| Crystal | Space group | Functional | Theoretical bandgap [eV] |
|---|---|---|---|
| trigonal HgAsO3 | P-31m | r2SCAN+rVV10 | 1.88 |
| tetragonal Ca4O3 | P4/nmm | DFT (r2SCAN) | 0.00 |
| tetragonal Cu4Mn2Ba3As2Te4 | I4/mmm | hybrid DFT (HSE06) | 1.01 |
| orthorhombic IrZrYO6 | Pca2_1 | r2SCAN+rVV10 | 0.42 |
| KTlGe2Te3 | P213 | r2SCAN+rVV10 | 1.41 |
| orthorhombic Ga2FeN3 | Cmc2_1 | hybrid DFT (HSE06) | 3.21 |
| Zn3HfO5 | Pc | DFT (r2SCAN) | 1.51 |
| trigonal Rh2Fe4O9 | P-3c1 | DFT (r2SCAN) | 0.71 |